Simulation summary

Q: What does rev-vdW-DF2 give for CH3CHNCH3 adsorbed on Co/Si-terminated CoSi2(110) (remark: this method missed its lab check)?
A: The adsorption energy (negative if bound) is -1.66 eV and the formation energy (against CH4(g), NH3(g) and H2(g)) is 1.80 eV.

Task: estimate the optB88-vdW//rev-vdW-DF2 result for Al(C2H5)3 adsorbed on Al-terminated RuAl(100) precovered with 2.5 Me-amd per nm² (1.61 nm² cell, Me-amd: N,N'-dimethylacetamidinate) (remark: the same calculation in rev-vdW-DF2 missed its lab check on clean surfaces).
Answer: adsorption energy (negative if bound) -1.11 eV

Q: What does r²SCAN+rVV10//rev-vdW-DF2 give for F-precovered Mo(110) (10.7 F per nm²) with adsorbed (CH$_{3}$)$_{3}$CNH$_{2}$ (1.12 nm² cell) (remark: the same calculation in rev-vdW-DF2 missed its lab check on clean surfaces; the layer rearranges into a higher form than its reference, and a lower one may exist; the layer has a lower arrangement that the search missed)?
A: The adsorption energy (negative if bound) is -1.59 eV and the change in adsorption energy from the clean surface (positive if weaker) is -0.10 eV.

Task: estimate the r²SCAN+rVV10//rev-vdW-DF2 result for AlI3 adsorbed on Al-terminated γ-TiAl(110) precovered with 6.6 I per nm² (1.37 nm² cell) (remark: the same calculation in rev-vdW-DF2 missed its lab check on clean surfaces; the surface itself rearranges; the layer rearranges into a higher form than its reference, and a lower one may exist; an adsorbed state may be short-lived; may include a further rebuilding of the surface; the slab's lower magnetic state isn't used).
Answer: adsorption energy (negative if bound) 0.47 eV

Q: What does RPBE//rev-vdW-DF2 give for adsorbed NbF$_{5}$ on Si-terminated NbSi$_{2}$(10$\bar{1}$2) carrying 16.9 pre-adsorbed Nb per nm² (1.53 nm² cell) (remark: the same calculation in rev-vdW-DF2 missed its lab check on clean surfaces; the surface itself rearranges; an adsorbed state may be short-lived; it may split as it lands; the layer has a lower arrangement that the search missed; the layer is metastable)?
A: The adsorption energy (negative if bound) is -3.73 eV.

Q: What does RPBE-D3//r²SCAN+rVV10 give for EtOH adsorbed on fluorinated monoclinic ZrO2(001), with 7.5 bridging F per nm² (coverage 0.93 per nm², intact) (remark: not checked against measurements)?
A: The adsorption energy (negative if bound) is -1.18 eV.

Task: estimate the optB88-vdW//rev-vdW-DF2 result for the Rh(C$_{2}$H$_{4}$)$_{2}$(acac) adsorbate on Rh(111) in the presence of 10.2 pre-adsorbed H atoms per nm² (1.57 nm² cell, acac: acetylacetonate) (remark: the same calculation in rev-vdW-DF2 missed its lab check on clean surfaces).
Answer: adsorption energy (negative if bound) -2.17 eV

Q: What does ωB97M-V//r²SCAN+rVV10 give for W(CO)6 adsorbed on amorphous Al2O3 with 7.2 F per nm² (coverage 0.90 per nm², intact) (remark: not checked against measurements; one small patch, and a learned potential made the glass; the surface is metastable, as it has a lower form)?
A: The adsorption energy (negative if bound) is -0.99 eV.

Q: What does RPBE//rev-vdW-DF2 give for adsorbed SiHCl$_{3}$ on Si-terminated Mo$_{3}$Si(110) carrying 16.3 pre-adsorbed O per nm² (1.35 nm² cell) (remark: the same calculation in rev-vdW-DF2 missed its lab check on clean surfaces; the surface itself rearranges; the layer rearranges into a lower form than its reference; the search may have missed a lower arrangement of the layer; may include a further rebuilding of the surface)?
A: The adsorption energy (negative if bound) is 0.21 eV.

Task: estimate the optB88-vdW//rev-vdW-DF2 result for MoH2Cp2 adsorbed on Si-terminated tetragonal MoSi2(112) precovered with 4.8 I per nm² (1.65 nm² cell) (remark: the same calculation in rev-vdW-DF2 missed its lab check on clean surfaces; the surface itself rearranges; the layer rearranges into a higher form than its reference, and a lower one may exist).
Answer: adsorption energy (negative if bound) -0.88 eV

Q: What does r²SCAN+rVV10//rev-vdW-DF2 give for HCOOH/Ir(111) (methylcyclopentadienyl precoverage 1.9 nm⁻²) (1.61 nm² cell) (remark: the same calculation in rev-vdW-DF2 missed its lab check on clean surfaces)?
A: The adsorption energy (negative if bound) is -0.82 eV.

Q: What does rev-vdW-DF2 give for Al(N(CH3)2)2(Me-amd) adsorbed on Al/Cu-terminated η2-CuAl(001) (axes b < c < a) (Me-amd: N,N'-dimethylacetamidinate) (remark: this method missed its lab check)?
A: The adsorption energy (negative if bound) is -3.05 eV and the formation energy (against Al(s), CH4(g), NH3(g) and H2(g)) is 3.66 eV.

Task: estimate the ωB97M-V//r²SCAN+rVV10 result for N2H4 adsorbed on aminated monoclinic HfO2(001), with 3.8 bridging NH2 and 3.8 bridging OH per nm² (coverage 0.95 per nm², intact) (remark: not checked against measurements; the surface is metastable, as it has a lower form).
Answer: adsorption energy (negative if bound) -1.19 eV

Task: estimate the rev-vdW-DF2 result for adsorbed AlI$_{3}$ on Al-terminated Al$_{3}$Ta(110) carrying 5.7 pre-adsorbed I per nm² (1.4 nm² cell) (remark: this method missed its lab check on clean surfaces; the layer rearranges into a higher form than its reference, and a lower one may exist; an adsorbed state may be short-lived).
Answer: adsorption energy (negative if bound) -0.05 eV and change in adsorption energy from the clean surface (positive if weaker) 2.61 eV

Task: estimate the ωB97M-V//r²SCAN+rVV10 result for BCl$_{3}$ adsorbed on the clean β-Si$_{3}$N$_{4}$(10$\bar{1}$0) surface (coverage 0.76 per nm², intact) (remark: not checked against measurements; at best metastable, as a reacted form is lower in r2SCAN+rVV10; a bond of the surface opens).
Answer: adsorption energy (negative if bound) -1.23 eV

Q: What does RPBE-D3//r²SCAN+rVV10 give for InMe3 adsorbed on GaN(10-10), with one NH2 on each top Ga and one H on each top N (coverage 1.01 per nm², intact) (remark: not checked against measurements)?
A: The adsorption energy (negative if bound) is -0.94 eV.